Simulation summary

Q: What does B2GP-PLYP-D3(BJ)//ωB97X-D3(BJ) give for the gas-phase ion-pair formation e⁻ + SiMe2(NiPr2) → SiMe2⁻ + NiPr2⁺ (rearranged) + e⁻ (remark: not checked against measurements)?
A: The thermodynamic energy threshold E_thr at 0 K is 7.49 eV.

Q: What does ωB97M-V//ωB97X-D3(BJ) give for the gas-phase dissociative electron attachment e⁻ + Ni(C2Me2)(CO)2 → Ni(CO)2⁻ + MeC≡CMe (C2Me2: 2-butyne) (remark: not checked against measurements; the double hybrid and the other functionals disagree)?
A: The thermodynamic energy threshold E_thr at 0 K is 1.02 eV.

Q: What does CCSD(T)//ωB97X-D3(BJ) give for the gas-phase reaction e + PbCl → Pb⁺ + Cl + 2e (remark: not checked against measurements)?
A: The thermodynamic energy threshold E_thr at 0 K is 10.21 eV.

Task: estimate the ωB97M-V//ωB97X-D3(BJ) result for the gas-phase dissociative ionization e⁻ + Si(iPr)4 → Si(iPr)3 + iPr⁺ + 2 e⁻ (remark: not checked against measurements).
Answer: thermodynamic energy threshold E_thr at 0 K 10.82 eV

Q: What does CCSD(T)//ωB97X-D3(BJ) give for the reaction RuF2(OH)(g) + e⁻ → RuF2⁻(g) + OH(g) (remark: not checked against measurements)?
A: The thermodynamic energy threshold E_thr at 0 K is 0.39 eV.

Task: estimate the B2GP-PLYP-D3(BJ)//ωB97X-D3(BJ) result for the gas-phase EI fragmentation pathway CHI3 + e⁻ → CHI2 + I⁺ + 2e⁻ (remark: this method's mean absolute error is over its lab check's limit).
Answer: thermodynamic energy threshold E_thr at 0 K 12.20 eV

Q: What does PBE0-D3(BJ)//ωB97X-D3(BJ) give for the gas-phase dissociative electron attachment e⁻ + GeMe(NH2)3 → GeMe(NH2)2 + NH2⁻ (remark: not checked against measurements)?
A: The thermodynamic energy threshold E_thr at 0 K is 3.06 eV.

Task: estimate the B2GP-PLYP-D3(BJ)//ωB97X-D3(BJ) result for the gas-phase dissociative electron attachment e⁻ + MoH2F4 → MoH2F3 + F⁻ (remark: not checked against measurements).
Answer: thermodynamic energy threshold E_thr at 0 K 0.31 eV

Task: estimate the B2GP-PLYP-D3(BJ)//ωB97X-D3(BJ) result for gas-phase negative ion formation via e⁻ + LuOCl → LuO⁻ + Cl (remark: not checked against measurements).
Answer: thermodynamic energy threshold E_thr at 0 K 2.84 eV

Q: What does PBE0-D3(BJ)//ωB97X-D3(BJ) give for the gas-phase ion-pair formation e⁻ + Ru(allyl)Cl(CO)2 → Ru(allyl)Cl(CO)⁻ + CO⁺ + e⁻ (remark: not checked against measurements)?
A: The thermodynamic energy threshold E_thr at 0 K is 13.56 eV.

Task: estimate the CCSD(T)//ωB97X-D3(BJ) result for the gas-phase dissociative ionization e⁻ + SiH3Cl → SiH3⁺ + Cl + 2 e⁻ (remark: not checked against measurements).
Answer: thermodynamic energy threshold E_thr at 0 K 12.70 eV

Task: estimate the r²SCAN-D4//ωB97X-D3(BJ) result for the gas-phase ion-pair formation e⁻ + AuCl(CNMe) → Au(CNMe)⁺ + Cl⁻ + e⁻ (CNMe: methyl isocyanide) (remark: not checked against measurements).
Answer: thermodynamic energy threshold E_thr at 0 K 7.83 eV